First-principles data

Formula  Symmetry  Theory  Electron effective mass [m_0]
CaBi₂TiO₆  R3, no. 146  rev-vdW-DF2+U  0.93